DFT results

Crystal	Symmetry	Functional	ΔEf [eV atom⁻¹]
CuVO2	R-3m	r2SCAN	-1.86
strontium iron selenide (SrFe2Se4)	#87	r2SCAN	-0.92